1. Se-doped Σ5 (210)[001] symmetric tilt grain boundary of bcc Mo, 0.89 nm² per solute atom: r2SCAN meta-GGA (remark: not checked against measurements) energy change on moving the solute from a substitutional site in bulk Mo to its most stable site on either fracture surface -4.85 eV
2. Ga segregant at the coincidence interface between Mo(110) and β-Si3N4(0001), 1.05 nm² of interface per solute atom, surface cell ratio 15:2, relative rotation 19.5°, residual Si3N4 strain 3.6% / 1.5%: r2SCAN meta-GGA (remark: not checked against measurements; an idealized interface, with no sites tried inside the Si3N4; the fracture surfaces are metastable; may not be fully relaxed; the parted face has a broken bond, near which the guest sits; includes a transfer of charge that parted faces wouldn't have) surface segregation energy, substitutional solute in bulk Mo to the Si3N4 fracture surface, negative if bound -2.06 eV